Simulation summary

| compound | space group | theory | result |
|---|---|---|---|
| orthorhombic LaAlSi₂ | No. 62 | r²SCAN | d_NN(Si–Si) 2.38 angstrom; nearest-neighbour bond length d(Al–Si) 2.54 angstrom; nearest-neighbour bond length d(La–Si) 3.10 angstrom |
| orthorhombic La₅Co₂Zn₂ | No. 64 | r²SCAN | colour parameter L* 82; color coordinate a* -1; CIELAB b* 3; CIELAB chroma C* 3 |
| Li3MnPtO6 | C2 | r²SCAN | computed band gap in the semiconducting spin channel 2.50 eV |
| monoclinic K₂SrZrTe₄ | No. 10 | r2SCAN+rVV10 | nearest-neighbour bond length d(Zr–Te) 2.92 angstrom; nearest-neighbour bond length d(Sr–Te) 3.24 angstrom; nearest-neighbour bond length d(K–Te) 3.38 angstrom |
| orthorhombic Mg₂Zr₃NiIr₂Al | No. 38 | r²SCAN | nearest-neighbour bond length d(Ni–Al) 2.36 angstrom; nearest-neighbour bond length d(Mg–Ni) 2.57 angstrom; nearest-neighbour bond length d(Ir–Al) 2.76 angstrom; nearest-neighbour bond length d(Zr–Ir) 2.76 angstrom |
| CuNi2IrO6 | P1 | r2SCAN+U | Cu 3d orbital occupancy per atom 9.2; occupied Cu 3d band centre relative to the VBM -3.71 eV; Ni 3d orbital occupancy per atom 8.2; occupied Ni 3d band centre relative to the VBM -3.13 eV; Ir 5d orbital occupancy per atom 6.2; occupied Ir 5d band centre relative to the VBM -4.77 eV |
| monoclinic MgTi₅ | No. 8 | r²SCAN | g(E_F) 0.90 per eV per atom |
| triclinic C₇H₁₁NO₅ | No. 2 | r2SCAN+rVV10 | N 2p orbital occupancy per atom 2.9; occupied N 2p band centre relative to the VBM -6.54 eV |